DFT results

rev-vdW-DF2 gives Ta on Hf's site in free-standing monolayer 1T-HfSe2 (remark: such values missed their lab check) a trap level Et − Ev (+/0) of 0.28 eV, a trap depth Ec − Et (+/0) of 0.29 eV, an ε(+1/0) vs. vacuum of -5.42 eV, a trap level Et − Ev (0/−) of 0.62 eV, a trap depth Ec − Et (0/−) of -0.05 eV and an ε(0/-1) vs. vacuum of -5.07 eV.

HSE06 hybrid DFT gives a peroxide O-O bond arising from self-trapping of holes (net charge +2) in InGaZnO4 glass cooled at 3 K ps⁻¹ (within a few Å of an O atom contributing to the VBM, initially fourfold coordinated by Ga (1.82 Å) and Zn (1.98, 2.02, 2.11 Å)) (remark: a learned potential made the glass; not checked against measurements, and a related check on crystals missed; one site in one model) a trap depth Ec − Et (2+/0) of 1.65 eV and a trap level Et − Ev (2+/0) of 0.93 eV.

BEEF-vdW on rescaled rev-vdW-DF2 geometries predicts that As in place of one Si atom in the top plane of the Si-terminated CoSi2(111) surface (remark: the same calculation in rev-vdW-DF2 missed its lab check on pure metals; the thin clean slab is slightly more stable with its upper planes slid) has a formation energy of substitutional As at the Si site relative to AsH3(g) − 3/2 H2(g) and Si(s) of -1.28 eV and an E_segr from a like site at 6.1 Å depth to this site (negative if exothermic) of -1.39 eV.

RPBE//r2SCAN+rVV10 gives mixed H/I-terminated Si(100)-(2×1), made from the one-H-per-dimer-atom surface by replacing 1.7 H per nm² with I (cell area 1.18 nm²) (remark: r2SCAN+rVV10 missed its lab check on level shifts) a vacuum potential energy step change from the unmodified surface, relative to the deep-slab potential of 0.32 eV.

DD-RSH-CAM predicts that the F interstitial (F_{i}) in corundum (alumina) (remark: a lower state may be missing; the carriers may be the host's own; a charge may not be stable; the host's gap may be too wide; this method missed its lab check) has a trap level Et − Ev (3+/2+) of 1.69 eV and a trap depth Ec − Et (3+/2+) of 8.29 eV.

optB88-vdW//rev-vdW-DF2 predicts that Ti(CH3CH(CH3)O) adsorbed on Al-terminated γ-TiAl(110) (remark: the same calculation in rev-vdW-DF2 missed its lab check) has an energy of formation from Ti(s), CH4(g), H2O(g) and H2(g) of 0.41 eV.

HSE06 on r2SCAN+rVV10 geometries gives wurtzite AlN doped with 50% Er on the cation sites (zero pressure, single Al24Er24N48 SQS realization, uniform (no nucleation or domain walls) switching through the layered hexagonal structure) (remark: 4f levels left out) a theoretical band-gap energy (at the transition state) of 2.19 eV.

rev-vdW-DF2 gives an ordered monolayer of the thiol C8H18S (R-SH → RS* + ½ H2, R = octyl) on bare Cu(111) (3.64 molecules per nm², 1 per cell) (remark: without the metal adatoms that real thiolates bind) a number of gauche torsions along the tails, Ng of 0 per cell, a number of adsorbate–surface bonds averaged over the molecules of 3 per molecule and an average S–Cu bond length (molecule–surface) of 2.48 Å.

a mean-field microkinetic model on r2SCAN+rVV10//rev-vdW-DF2 (worse than guessing on published processes) predicts that thermal ALD of NiSi2 on Si-terminated NiSi2(111) from Ni(acac)2, then SiH2I2 (doses: 10 Pa for 2 s then 100 Pa for 10 s, with 5 s purges, acac: acetylacetonate) (remark: this model missed its lab check; the model has no sink for the precursor's carbon, so any that stays limits growth; saturation is unsure, as dense layers rebuild the surface; no growth of NiSi2, with solid SiO2 favoured; that may be false, as this functional puts deposition too far uphill; not yet steady) has a net GPC (Ni, 200 °C) of 0.00 atoms/nm², a net GPC (Si, 200 °C) of 0.00 atoms/nm², a net GPC (Ni, 300 °C) of 0.00 atoms/nm² and a net GPC (Si, 300 °C) of 0.00 atoms/nm².

r2SCAN meta-GGA gives an O atom (bonded to 3 In; 3.03 Å from the defect) at interstitial H (charge -1; as H on metal; nearest metals In at 1.8 Å, In at 2.1 Å, Ga at 2.9 Å, In at 3.6 Å and In at 3.7 Å) in amorphous In-Ga-Zn-O (In:Ga:Zn = 10:1:1) (remark: such values missed their lab check; a learned potential made the glass; usually not the lowest form at this charge) a ¹⁷O QCC (C_Q) of 3.95 MHz and an EFG tensor asymmetry of 0.20.

r2SCAN meta-GGA predicts that SnNb3S6 [P6_322] (structure optimized with r2SCAN) has a ρ₀λ product along a (constant mean free path approximation) of 25.8 ×10⁻¹⁶ Ω m², a resistivity–mean free path product for transport along c, constant-λ approximation of 298 ×10⁻¹⁶ Ω m² and a ρ0λ from the directionally averaged conductivity in the constant-mean-free-path approximation of 37.0 ×10⁻¹⁶ Ω m².

transition-state theory on optB88-vdW//r2SCAN+rVV10 gives the reaction O-H* + MoO2Br2 → O-MoOBr2(OH)* on methylated amorphous SiO2 with 2.8 Si-CH3/nm² and 1.4 OH/nm² (model of SiOCH) (supercell area 1.45 nm², p_gas = 10 Pa) (remark: r2SCAN+rVV10 missed its lab check on sticking probabilities; one patch of a glass that a learned potential made; the product can fall back, so it assumes a further step that takes 1 s; the slab may have a lower form; with estimated vibrations) a log10 of the net turnover frequency in s⁻¹ at 150 °C, neglecting competing reactions of -7.2, a log10 of the net turnover frequency in s⁻¹ at 250 °C, neglecting competing reactions of -8.6, a log10 of the net turnover frequency in s⁻¹ at 350 °C, neglecting competing reactions of -9.5 and a log10 of the net turnover frequency in s⁻¹ at 450 °C, neglecting competing reactions of -10.2.